Simulation summary

r2SCAN+rVV10 predicts that W₄SeTe₇ (Pm, no. 6) (+2.4% [100] uniaxial strain, lateral dimensions fixed) (remark: doubtful: two programs disagree under rev-vdW-DF2) has an energy relative to the unstrained structure of 6.088 meV/atom. MS1 predicts that NaCl₃ (R-3m, no. 166) (+1% [1-100] uniaxial strain, lateral dimensions fixed) has an energy relative to the unstrained structure of -0.118 meV/atom and a longitudinal stress in uniaxial tension (+) or compression (−) of 0.142 GPa. TM gives CaO (-2.4% axial strain in the [110] direction) an energy relative to the unstrained structure of 5.461 meV/atom and a longitudinal stress in uniaxial tension (+) or compression (−) of -4.880 GPa. CHGNet 0.3.0 (machine-learned potential) gives Sr₃TiAl₂O₉ (P-3m1, no. 164) (+3% axial strain in the [0001] direction) an energy relative to the unstrained structure of 5.975 meV/atom and a longitudinal stress in uniaxial tension (+) or compression (−) of 5.607 GPa. PBEsol predicts that Ti₄Co₂AgIn₄ (P2/m, no. 10) ((001) in-plane biaxial strain of +1.2%) has an energy relative to the unstrained structure of 2.661 meV/atom and an average in-plane stress (tensile positive) of 2.059 GPa. PET-MAD-S 1.6 (machine-learned potential) gives Pd₄Ag₅ (Immm, no. 71) ((100) in-plane biaxial strain of +3%) an energy relative to the unstrained structure of 14.75 meV/atom and an average in-plane stress (tensile positive) of 4.850 GPa. r2SCAN predicts that Ga₂Al₃N₅ (Imm2, no. 44) (shear strain of +2.25% between the [001] and [100] directions) has an energy relative to the unstrained structure of 3.092 meV/atom and a tangential stress of 4.065 GPa. r2SCAN predicts that HfPtGe (Pnma, no. 62) ((010) in-plane biaxial strain of +1%) has an energy relative to the unstrained structure of 2.986 meV/atom and an average in-plane stress (tensile positive) of 2.804 GPa. rigid-ion Morse (force field) gives LiNbO3-type ZnSnO₃ ((11-20) in-plane biaxial strain of +0.75%) an energy relative to the unstrained structure of 1.296 meV/atom and an average in-plane stress (tensile positive) of 2.457 GPa. Stillinger-Weber (force field) gives hexagonal CdS (+0.5% axial strain in the [1-100] direction) an energy relative to the unstrained structure of 0.202 meV/atom and a longitudinal stress in uniaxial tension (+) or compression (−) of 0.522 GPa. PET-MAD-S 1.6 (machine-learned potential) predicts that InGa3AlSb5 (Cm) (-1.5% uniaxial strain along [1-100]) has an energy relative to the unstrained structure of 1.529 meV/atom and a longitudinal stress in uniaxial tension (+) or compression (−) of -1.047 GPa. SevenNet-0 (machine-learned potential) predicts that Ta7Mo (P4/mmm) (+2% biaxial strain in the (001) plane, other dimensions held) has an energy relative to the unstrained structure of 17.95 meV/atom and an average in-plane stress (tensile positive) of 7.629 GPa.